Simulation summary

[HSE06 on r2SCAN+rVV10 geometries] unsupported (001) nanosheet comprising 4 cationic layers of t-HfO2 (P42/nmc), orientation given for a 3.6 × 3.6 × 5.2 Å bulk cell, top and bottom each with 2 × (O exchanged for 2 F) per 25 Å² (remark: not checked against measurements; the film left that phase as it relaxed, and what it became depends on the search): surface excess energy per unit area, averaged over the top and bottom surfaces and referenced to the crystal and free HF and H2O at 0 K = -1.437 J/m^2, ΔE vs. bulk m-phase (P21/c) and free HF and H2O at 0 K = -415.4 meV per cation